[RPBE//r2SCAN+rVV10] MnCl₂(10-14) surface, reaction Mn(OH)2* → Mn vacancy + Mn(OH)2(g) at a top Mn atom (originally bonded to 5 Cl), 1.58 nm² supercell (remark: not checked against measurements): E_des(etch product) = 2.03 eV
[rev-vdW-DF2//r2SCAN+rVV10] CuCl₂(001) surface, reaction Cu(SMe2)2* + 2 Cl* → Cu vacancy + CuCl2(SMe2)2(g) at a top Cu atom (originally bonded to 4 Cl), 1.67 nm² supercell (remark: not checked against measurements; a lower magnetic state may exist; a state may be metastable; its electronic state is in doubt): E_des(etch product) = 1.85 eV
[RPBE//r2SCAN+rVV10] LaCl₃(10-10) surface, reaction La(dmae)* + 2 Cl* → La vacancy + LaCl2(dmae)(g) (dmae = 2-dimethylaminoethoxide) at a top La atom (originally bonded to 8 Cl), 1.96 nm² supercell (remark: not checked against measurements): E_des(etch product) = 1.76 eV
[HSE06-D3(BJ)//r2SCAN+rVV10] surface-fluorinated monoclinic ZrO₂(-111) (F coverage: 18.0 atoms/nm²), reaction Zr(SCH3)* + 3 F* → Zr vacancy + ZrF3(SCH3)(g) at a top Zr atom (originally bonded to 6 F; already out on the surface, 6.4 Å from its lattice site), after surface restructuring, in a cell of 1.33 nm² (remark: not checked against measurements; the surface has many rebuilt forms, and lower ones may exist; the surface is metastable, as it has a lower form): E_des(etch product) = 2.77 eV